{"compound": "CrAg₂BaSe₄", "space_group": "I222", "method": "r²SCAN+rVV10", "electrons per atom (filled shells, Ag 4d)": 9.8, "band centre from the Fermi level (filled shells, Ag 4d) [eV]": -4.45, "electrons per atom (filled shells, Ba 5p)": 6.0, "band centre from the Fermi level (filled shells, Ba 5p) [eV]": -13.44, "electrons per atom (filled shells, Cr 3d)": 4.8, "band centre from the Fermi level (filled shells, Cr 3d) [eV]": -3.01}
{"compound": "Pd₃SbP", "space_group": "P2₁/c", "method": "r2SCAN meta-GGA", "field gradient Vzz (Sb) [×10²¹ V/m²]": -6.27, "field gradient's asymmetry (Sb)": 0.43, "quadrupole coupling size (Sb) [MHz]": 82.4, "highest NQR line (Sb) [MHz]": 23.9, "field gradient Vzz (P) [×10²¹ V/m²]": 4.23, "field gradient's asymmetry (P)": 0.47}
{"compound": "zinc indium telluride (ZnIn₂Te₄)", "space_group": "P-42m", "method": "r²SCAN+rVV10", "electrons per atom (filled shells, Zn 3d)": 10, "band centre from the valence band top (filled shells, Zn 3d) [eV]": -6.75, "electrons per atom (filled shells, In 5s)": 1.1, "band centre from the valence band top (filled shells, In 5s) [eV]": -5.88, "electrons per atom (filled shells, In 5p)": 1.7, "electrons per atom (filled shells, Te 5s)": 1.8}
{"compound": "Al₂WV₅", "space_group": "Pbam", "method": "r2SCAN meta-GGA", "mean Bader charge (V) [e]": 0.28, "mean Bader charge (W) [e]": -1.50, "mean Bader charge (Al) [e]": 0.04}